DFT results

Calculations on interfacial Mg in the Rh(111)/N-TiN(111) coincidence interface (N-terminated TiN) (1 solute per 1.00 nm², 16:13 surface unit cell match, twist angle 13.9°, TiN strain -0.4% and -0.4%) with r²SCAN (remark: not checked against measurements; an idealized interface, with no sites tried inside the TiN; the host has moments that may be an artifact) yield a surface segregation energy, substitutional solute in bulk Rh to the Rh fracture surface, negative if bound of -0.74 eV.